Within DFT (PBEsol), tetragonal diruthenium trisilicide (-4.5% uniaxial strain along [001]) is found to have a uniaxial stress, positive in tension of -13.31 GPa.